Calculated properties

- Li$_2$Pb$_2$Mg$_2$O$_5$ (P-3m1): PBE+D3(BJ) V/N 12 A^3/atom
- AgAlSb$_4$O$_{12}$ (P2/m): DFT (r2SCAN) (remark: doubtful: it includes the strain energy of another functional's geometry) heat of formation -1.5 eV per atom
- Al$_4$HfZrC$_5$ (R3m), at 6 GPa: BLYP N(E) within ~0.4 eV of E$_F$ 0.150 states/eV per atom
- CaCu3Pt4O12 (Im-3), on the lattice of CaCu3Mn4O12: WC computed E$_{gap}$ 0.0 eV
- Fe$_4$Co$_3$Ni (Cmmm), (001) plane strained biaxially by -1.5%: WC N(E) within ~0.2 eV of E$_F$ 1.026 states/eV per atom, spin polarisation of the electronic states near the Fermi level -71.64 %, largest local spin magnetic moment μ$_{spin}$ 2.668 Bohr magnetons
- MnFe$_2$Ni$_9$ (P4/mmm), (001) plane strained biaxially by -0.8%: MEAM (force field) V/N 11 A^3/atom
- YCI, sheet, +3% uniaxial strain along a shortest lattice vector: DFT (PBE) a 4.028 Å, b lattice parameter 7.296 Å, mean nearest-neighbour (NN) spacing 2.263 Å, thickness between the outermost atoms 6.893 Å, d$_{min}$(C–first shell) 1.325 Å, maximum distance from C to its first-shell neighbors 1.325 Å
- WS2, sheet, -2% biaxial strain in its plane: GFN1-xTB (tight binding) (remark: without LO-TO splitting) ω$_{max}$(Γ) 462 1/cm